compound; space group; functional; formation energy [eV per atom]
Y12Pd2Pb3; I4/mmm; DFT-r2SCAN; -0.47